DFT results

| Compound | System | Method | Remark | Result |
|---|---|---|---|---|
| S-doped AlP (F-43m, 7.6×10²⁰ cm⁻³, 3.12% of P sites substituted) | neutral dopants in a periodic supercell, undoped r2SCAN lattice parameters, without SOC | TASK on r²SCAN geometries | the same calculation in HSE06 missed its lab check | optical mass m_opt of the unperturbed host bands filled to the same electron concentration 0.405 mₑ; rigid-band unscreened plasma energy of the pristine host at equal electron density 1.61 eV |
| 2H-WSe2 (space group P63/mmc) doped with 2.0×10²¹ cm⁻³ bromine occupying 6.25% of the selenium sites | bulk layered material, ordered neutral dopants, lattice constants fixed at pristine r2SCAN+rVV10 values, SOC neglected | r²SCAN on r²SCAN+rVV10 geometries | the same calculation in HSE06 missed its lab check | optical mass m_opt of the unperturbed host bands filled to the same electron concentration 0.635 mₑ; rigid-band unscreened plasma energy of the pristine host at equal electron density 2.09 eV |
| Se-doped AlP (F-43m, 7.6×10²⁰ cm⁻³, 3.12% of P sites substituted) | neutral dopants in a periodic supercell, undoped r2SCAN lattice parameters, without SOC | DFT (r2SCAN) | the same calculation in HSE06 missed its lab check | optical mass m_opt of the unperturbed host bands filled to the same electron concentration 0.422 mₑ; rigid-band unscreened plasma energy of the pristine host at equal electron density 1.58 eV |
| SiGe (F-43m) with V on 6.25% of the Ge sites (1.5×10²¹ cm⁻³) | ordered alloy, periodic array of neutral dopants, at the undoped r2SCAN lattice, no spin-orbit coupling | DFT (r2SCAN) | the same calculation in HSE06 missed its lab check | conductivity effective mass of the undoped host with the same number of holes in the rigid-band model 0.347 mₑ; rigid-band unscreened plasma energy of the pristine host at equal hole density 2.41 eV |
| cubic SrTiO3 (Pm-3m) with F at 2.08% of the O positions and a dopant density of 1.0 × 10²¹ /cm³ | neutral dopants in a periodic supercell, undoped r2SCAN lattice parameters, without SOC | DFT (r2SCAN) | the same calculation in HSE06 missed its lab check; forms that distort the whole host were lower | optical mass m_opt of the unperturbed host bands filled to the same electron concentration 0.737 mₑ; rigid-band unscreened plasma energy of the pristine host at equal electron density 1.40 eV |
| 1.3×10²¹ cm⁻³ Be-doped SiC (polytype 4H, P63mc, Si-site dopant fraction 2.78%) | neutral dopant in a periodic supercell, hexagonal site with 4 C neighbors, undoped r2SCAN lattice parameters, 3m site symmetry, without SOC | TASK on r²SCAN geometries | the same calculation in HSE06 missed its lab check; another form is close in energy, and other methods may prefer it | conductivity effective mass of the undoped host with the same number of holes in the rigid-band model 1.07 mₑ; rigid-band unscreened plasma energy of the pristine host at equal hole density 1.86 eV |
| cubic BN (F-43m) with S at 3.12% of the N positions and a dopant density of 2.7 × 10²¹ /cm³ | neutral dopants in a periodic supercell, undoped r2SCAN lattice parameters, without SOC | LAK on r²SCAN geometries | the same calculation in HSE06 missed its lab check | optical mass m_opt of the unperturbed host bands filled to the same electron concentration 0.450 mₑ; rigid-band unscreened plasma energy of the pristine host at equal electron density 2.85 eV |
| As-doped 2H-MoTe2 (P63/mmc) with 1% of Te sites substituted (2.6×10²⁰ cm⁻³) | bulk layered material, ordered neutral dopants, lattice constants fixed at pristine r2SCAN+rVV10 values, SOC neglected | LAK on r²SCAN+rVV10 geometries | the same calculation in HSE06 missed its lab check | conductivity effective mass of the undoped host with the same number of holes in the rigid-band model 1.13 mₑ; rigid-band unscreened plasma energy of the pristine host at equal hole density 0.562 eV |
| Te-doped AlP (F-43m, 7.6×10²⁰ cm⁻³, 3.12% of P sites substituted) | neutral dopants in a periodic supercell, undoped r2SCAN lattice parameters, without SOC | DFT (r2SCAN) | the same calculation in HSE06 missed its lab check | optical mass m_opt of the unperturbed host bands filled to the same electron concentration 0.422 mₑ; rigid-band unscreened plasma energy of the pristine host at equal electron density 1.58 eV |
| Cd-doped GaP (F-43m, 7.7×10²⁰ cm⁻³, 3.12% of Ga sites substituted) | neutral dopants in a periodic supercell, undoped r2SCAN lattice parameters, without SOC | HSE06 on r²SCAN geometries | this method missed its lab check | conductivity effective mass of the undoped host with the same number of holes in the rigid-band model 0.451 mₑ; rigid-band unscreened plasma energy of the pristine host at equal hole density 1.54 eV |
| silicon (space group Fd-3m) substitutionally doped with beryllium to 3.9×10²⁰ atoms/cm³ (0.781 atomic percent) | neutral dopants in a periodic supercell, undoped r2SCAN lattice parameters, without SOC | HSE06 on r²SCAN geometries | this method missed its lab check | conductivity effective mass of the undoped host with the same number of holes in the rigid-band model 0.370 mₑ; rigid-band unscreened plasma energy of the pristine host at equal hole density 1.70 eV |
| S-doped AlAs (F-43m, 3.4×10²⁰ cm⁻³, 1.56% of As sites substituted) | neutral dopants in a periodic supercell, undoped r2SCAN lattice parameters, without SOC | TASK on r²SCAN geometries | the same calculation in HSE06 missed its lab check | optical mass m_opt of the unperturbed host bands filled to the same electron concentration 0.361 mₑ; rigid-band unscreened plasma energy of the pristine host at equal electron density 1.14 eV |